Within AM05, Al₈Rh₂Ir (No. 1) is found to have a density of states within about 0.4 eV of the Fermi level of 0.340 states/eV per atom.
Within MS1, Zn substituting for Pt in LaPtCu4 (F-43m) (1 in 4) is found to have a density of states within about 0.4 eV of the Fermi level of 0.456 states/eV per atom.
Within DFT-PBEsol, InSr₅Ge₂ (No. 69) is found to have a density of states within about 0.4 eV of the Fermi level of 0.758 states/eV per atom.
Within HSEsol, BiIn₄AgNi₆ (No. 44) is found to have a density of states within about 0.4 eV of the Fermi level of 0.340 states/eV per atom.
A neutral Hf interstitial in Hf2Ta2C3 (P-1) (35-atom cell) was studied in rev-vdW-DF2, where its density of states within about 0.4 eV of the Fermi level equals 0.318 states/eV per atom.
Within DFT-HSE06, neutral Ge_Sn in SnGe₁₁ (No. 146) (48-atom cell) is found to have a density of states within about 0.4 eV of the Fermi level of 0.016 states/eV per atom.
Ni₂ZrSi₂ (No. 69) was studied in LAK, where its density of states within about 0.4 eV of the Fermi level equals 0.582 states/eV per atom.
Neutral V_S (site 4 of 4) in MnS₂ (No. 6) (24-atom cell) was studied in rVV10, where its density of states within about 0.4 eV of the Fermi level equals 0.291 states/eV per atom, its spin polarisation near the Fermi level equals -2.82 %, its net spin moment of the cell equals 1.892 μB and its largest spin moment on one atom equals 2.766 μB.
Within DFT (LDA), In₂CoZr₆ (No. 189) is found to have a density of states within about 0.4 eV of the Fermi level of 1.165 states/eV per atom.
Within DFT-PBEsol, neutral Ge_Fe in AlFeGe (No. 107) (27-atom cell) is found to have a density of states within about 0.4 eV of the Fermi level of 0.409 states/eV per atom, a spin polarisation near the Fermi level of -6.66 %, a net spin moment of the cell of 9.432 μB and a largest spin moment on one atom of 1.285 μB.
Within DFT (LDA), Ni_Cu in CuPSe (No. 62) (1 in 8) is found to have a density of states within about 0.4 eV of the Fermi level of 0.285 states/eV per atom.
Pt_Ag (14-fold site) in Cu₄Ag₈La (No. 12) (1 in 16) was studied in DFT-PBEsol, where its density of states within about 0.4 eV of the Fermi level equals 0.343 states/eV per atom.
Ge substituting for Sn in La5AuSn2 (Pbam) (1 in 8) was studied in DFT-PBEsol, where its density of states within about 0.4 eV of the Fermi level equals 1.026 states/eV per atom.
Within DFT-PBEsol, In_Ca in CuCaO₂ (No. 123) (1 in 8) is found to have a density of states within about 0.4 eV of the Fermi level of 0.166 states/eV per atom.
Within HSE12s, neutral V_Ga (6-fold site) in Ga₄Ni₃Sr₃ (No. 160) (30-atom cell) (remark: doubtful: the average over energy may be far from the value at the Fermi level itself, and can even change the other way) is found to have a density of states within about 0.4 eV of the Fermi level of 0.407 states/eV per atom.
Within HISS, Ta_Hf in AlPd₆Hf (No. 123) (1 in 4) is found to have a density of states within about 0.4 eV of the Fermi level of 0.147 states/eV per atom.
Within HSE06+D3(BJ), Sn₃HfS₇Te (No. 156) is found to have a density of states within about 0.4 eV of the Fermi level of 0.084 states/eV per atom.
Within r2SCAN+D3(BJ), Pd₆TaHf (No. 194) is found to have a density of states within about 0.4 eV of the Fermi level of 0.305 states/eV per atom.
Within DFT-PBEsol, Cu₃Mg₂Ge (No. 166) is found to have a density of states within about 0.4 eV of the Fermi level of 0.266 states/eV per atom.
Within TPSS, Al₄W (No. 1) is found to have a density of states within about 0.4 eV of the Fermi level of 0.330 states/eV per atom.
Ti₅Sc₃N₈ (No. 166) was studied in DFT-PBEsol, where its density of states within about 0.4 eV of the Fermi level equals 0.337 states/eV per atom, its shear modulus (Hill average) equals 193.8 GPa, its Young's modulus (Hill average) equals 467.9 GPa, its elastic constant C11 equals 516.8 GPa, its elastic constant C12 equals 133.2 GPa and its elastic constant C13 equals 147.9 GPa.
AlNiPtMg (No. 216) was studied in DFT-r2SCAN, where its density of states within about 0.4 eV of the Fermi level equals 0.486 states/eV per atom.
Within DFT-HSE06, S_O in NbLi₈O₆ (No. 148) (16.7% S) (remark: doubtful: a missing or small moment may come from starting with too little spin, or none) is found to have a density of states within about 0.4 eV of the Fermi level of 0.169 states/eV per atom.
Within DFT-HSE06, FeMn₃B₄ (No. 6) is found to have a density of states within about 0.4 eV of the Fermi level of 0.249 states/eV per atom, a spin polarisation near the Fermi level of -15.43 % and a largest spin moment on one atom of 3.268 μB.